First-principles data

* HI adsorbed on Al/Ni-terminated NiAl(110) precovered with 7.5 I per nm², 0.94 nm² cell: rev-vdW-DF2 intra-adsorbate I–H bond length 1.67 Å